Calculated properties

GGA-PBEsol run on Li4NbCu3O8 [C2/m], +4.5% biaxial strain in the (001) plane finished: lattice constant a = 11.23 Å, lattice constant b = 5.944 Å, lattice constant c = 5.680 Å, density = 4.547 g/cm³, mean distance to the nearest neighbour = 2.009 Å, shortest distance from O to its first shell of neighbours = 1.945 Å
GGA-PBE run on orthorhombic Nb8Co3Zn [C222] finished: lattice constant a = 4.970 Å, lattice constant b = 8.852 Å, lattice constant c = 8.764 Å
GGA-PBEsol run on SiGe [R-3m] finished: lattice constant a = 3.929 Å, lattice constant c = 19.26 Å, density = 3.898 g/cm³, mean distance to the nearest neighbour = 2.397 Å, shortest distance from Si to another atom = 2.387 Å
PBE+D3(BJ) run on CdI2-type MgBr2 [P-3m1], -1% equibiaxial strain in (0001) finished: lattice constant a = 3.776 Å, lattice constant c = 6.300 Å, density = 3.930 g/cm³, mean distance to the nearest neighbour = 2.660 Å, shortest distance from Br to its first shell of neighbours = 2.660 Å, longest distance from Br to its first shell of neighbours = 2.660 Å; vs expt.: unstrained MgBr2 (P-3m1): density = 3.7 g/cm³ (298 K); unstrained MgBr2 (hexagonal, P-3m1): a = 3.822, c = 6.269 Å
GGA-PBEsol run on rhombohedral ordered Cd0.5Hg0.5Te [R3m] finished: lattice constant a = 4.612 Å, lattice constant c = 45.07 Å, density = 6.820 g/cm³, mean distance to the nearest neighbour = 2.820 Å
GGA-PBE run on AgAuCu3Al5 [Cm], -2% biaxial strain in the (100) plane finished: lattice constant a = 12.39 Å, lattice constant b = 4.100 Å, lattice constant c = 7.211 Å, density = 6.873 g/cm³, mean distance to the nearest neighbour = 2.492 Å, shortest distance from Al to its first shell of neighbours = 2.409 Å
r²SCAN run on cubic Ag6AsPO8 [P23] finished: lattice constant a = 6.083 Å, density = 6.502 g/cm³, mean distance to the nearest neighbour = 1.899 Å
r²SCAN run on orthorhombic CuGaSiO4 [I2_12_12_1], at 3 GPa finished: lattice constant a = 6.638 Å, lattice constant b = 6.768 Å, lattice constant c = 6.889 Å, density = 4.836 g/cm³, mean distance to the nearest neighbour = 1.711 Å, mean distance from the Ga site to its 4 nearest neighbours = 1.853 Å
PBE+D3(BJ) run on hexagonal VSSe [P-6m2], -1% equibiaxial strain in (0001) finished: lattice constant a = 3.184 Å, lattice constant c = 11.96 Å, density = 5.125 g/cm³, mean distance to the nearest neighbour = 2.405 Å, shortest distance from S to its first shell of neighbours = 2.354 Å, longest distance from S to its first shell of neighbours = 2.354 Å
GGA-PBE run on ordered HfSe1.5S1.5, 2D sheet finished: lattice constant a = 3.685 Å, lattice constant b = 5.323 Å, mean distance to the nearest neighbour = 2.451 Å, height between the outermost atoms = 6.094 Å
GGA-PBE run on trigonal ordered Ga0.625Al0.375N [P3m1] finished: lattice constant a = 6.366 Å, lattice constant c = 5.168 Å, density = 4.958 g/cm³, mean distance to the nearest neighbour = 1.928 Å
GGA-PBEsol run on B2 PdCu [Pm-3m] finished: lattice constant a = 2.962 Å, density = 10.86 g/cm³, mean distance to the nearest neighbour = 2.565 Å, shortest distance from Cu to its first shell of neighbours = 2.565 Å, longest distance from Cu to its first shell of neighbours = 2.565 Å; vs expt.: a = 2.96 Å (β, cP2)